Computed values

DFT-LDA gives Zr$_3$S$_2$Se$_2$Te$_2$ (P3m1, trigonal) a volume per atom of 24.2 Å3/atom.
r²SCAN+D3(BJ) predicts that Sr$_2$AgZn (Amm2, orthorhombic) has a N(E) within ~0.2 eV of E$_F$ of 0.664 states/eV per atom and a Fermi velocity averaged over the Fermi surface of 4.357 10⁵ m/s.
r2SCAN meta-GGA predicts that AgGa2AsSe2 (I-4m2) has an E$_{form}$ of -0.49 eV/atom.
WC predicts that Sr$_2$AuP (Fm$\bar{3}$m, cubic) has a m$_h$* (harmonic average over directions) of 0.156 m_0.
HSE06 hybrid DFT gives Ag$_3$AlB$_8$ (P6/mmm, hexagonal) a volume per atom of 10.0 Å3/atom.
r²SCAN+D3(BJ) predicts that Al$_5$P$_3$Sb$_2$ (R3m, rhombohedral) (biaxially strained by -3% in the (10$\bar{1}$0) plane) has an elastic strain energy of 21.15 meV atom⁻¹ and a mean in-plane normal stress in the tension-positive convention of -4.887 GPa.
DFT-LDA predicts that HfZrV$_{10}$ (C2/m, monoclinic) (biaxially strained by +0.8% in the (001) plane) has a theoretical E$_{gap}$ of 0.00 eV.
HISS gives Y$_6$Zn$_3$AlGa$_2$ (Immm, orthorhombic) ([001] axis strained uniaxially by +1.2%) a theoretical E$_{gap}$ of 0.00 eV.
MS2 gives Sc$_2$VAlN (P4/mmm, tetragonal) an E$_{form}$ of -0.94 eV/atom.
DFT-LDA gives FeAlH6 (R-3) a theoretical E$_{gap}$ of 0.00 eV.
GFN1-xTB (tight binding) predicts that Sn$_2$Si$_3$Ge$_3$ (Pm, monoclinic) ([001] axis strained uniaxially by +2%) (remark: without LO-TO splitting) has a highest Γ-point phonon frequency of 360 cm⁻¹.
r²SCANh gives LiFeO$_2$ (P2/c, monoclinic) a volume per atom of 8.9 Å3/atom.
DFT (PBEsol) gives La2GdAl3Te6 (P1) a polycrystalline longitudinal sound velocity of 3.995 km/s, a transverse sound velocity v$_t$ of the polycrystalline aggregate of 2.361 km/s and a Debye characteristic temperature from elastic data of 258.4 K.
r2SCAN meta-GGA predicts that ZrNiCuSi$_2$ (I$\bar{4}$m2, tetragonal) ([100] axis strained uniaxially by +2.4%) has a volume per atom of 14.0 Å3/atom.
HSE06 hybrid DFT predicts that Al$_3$GaPSb$_3$ (Amm2, orthorhombic) has an E$_{form}$ of -0.30 eV/atom.
DFT (PBEsol) predicts that IrN2 (P21/c) (+1.2% biaxial strain in the (010) plane) has a volume per atom of 9.2 Å3/atom.
r2SCAN meta-GGA gives Mg$_3$HgTe$_4$ (P$\bar{4}$3m, cubic) a highest Γ-point phonon frequency of the simulation cell of 266.0 cm⁻¹.
HSE06 hybrid DFT gives PdAlSn (F$\bar{4}$3m, cubic) a N(E) within ~0.4 eV of E$_F$ of 0.267 states/eV per atom.
DFT-LDA predicts that CaZnO$_2$ (P$\bar{4}$m2, tetragonal) has an effective mass of electrons of 0.28 m_0.
PET-OMAD-S (machine-learned potential) gives In$_3$Ga$_2$Bi$_5$ (R3m, rhombohedral) (using the In$_3$Ga$_2$Sb$_5$ cell parameters) a lowest optical-branch frequency at the BZ center (negative for an imaginary mode) of 12.20 cm⁻¹.
rVV10 gives Hf3Zr2SSe9 (P3m1) a m$_h$* (harmonic average over directions) of 0.309 m_0, a G$_{Hill}$ of 23.15 GPa, a Hill-averaged Young's modulus of 57.24 GPa, an elastic tensor component C$_{11}$ of 112.3 GPa and an elastic tensor component C$_{12}$ of 24.19 GPa.
PET-OMAD-S (machine-learned potential) gives NbPt$_2$ (I4/mmm, tetragonal) a lowest optical-branch frequency at the BZ center (negative for an imaginary mode) of 109.9 cm⁻¹.
DFT (PBEsol) predicts that RbNaZn$_2$As$_2$ (P$\bar{3}$m1, trigonal) has an elastic tensor component C$_{13}$ of 12.15 GPa, an elastic tensor component C$_{33}$ of 36.15 GPa, an elastic tensor component C$_{44}$ of 16.01 GPa, a Poisson's ratio ν$_H$ in the Hill approximation of 0.221, a polycrystalline longitudinal sound velocity of 3.965 km/s and a transverse sound velocity v$_t$ of the polycrystalline aggregate of 2.373 km/s.
SevenNet-0 (machine-learned potential) predicts that InAl$_3$P$_2$Sb$_2$ (Cm, monoclinic) (+2% biaxial strain in (001), no Poisson relaxation) (remark: without LO-TO splitting) has a highest Γ-point phonon frequency of 364 cm⁻¹.
DFT (PBEsol) gives Ba3Hf3Sb2P4 (P-1) a polycrystalline longitudinal sound velocity of 4.016 km/s, a transverse sound velocity v$_t$ of the polycrystalline aggregate of 2.234 km/s and a Debye characteristic temperature from elastic data of 250.3 K.
DFT-LDA gives Fe2Si (P-3m1) (+1% biaxial strain in the (0001) plane) a N(E) within ~0.2 eV of E$_F$ of 0.683 states/eV per atom, a DOS spin polarization near E$_F$ of 32.44 %, a largest on-site spin moment of 2.380 μB, an elastic strain energy of 3.465 meV atom⁻¹ and a mean in-plane normal stress in the tension-positive convention of 5.469 GPa.
PET-MAD-S 1.6 (machine-learned potential) predicts that Ta$_3$P$_5$ (Cmcm, orthorhombic) (biaxially strained by +1.5% in the (010) plane) (remark: without LO-TO splitting) has a highest Γ-point phonon frequency of 452 cm⁻¹.
PBEsol+SOC predicts that Sc$_4$PSb$_3$ (Cmmm, orthorhombic) has a N(E) within ~0.2 eV of E$_F$ of 0.200 states/eV per atom.
r²SCAN+rVV10 gives Ti$_3$Pb (P6$_3$/mmc, hexagonal) an E$_{form}$ of -0.14 eV/atom.
r²SCAN+rVV10 predicts that KCoTe$_2$ (R3m, rhombohedral) (using the KCoSe$_2$ cell parameters) has a N(E) within ~0.2 eV of E$_F$ of 0.289 states/eV per atom and a Fermi velocity averaged over the Fermi surface of 2.276 10⁵ m/s.
r2SCAN meta-GGA predicts that GeSi$_3$ (P3m1, trigonal) (biaxially strained by +2.4% in the (0001) plane) has a volume per atom of 21.6 Å3/atom.
DFT (PBEsol) gives Sn$_4$GeS$_5$ (I4, tetragonal) an E$_{form}$ of -0.42 eV/atom.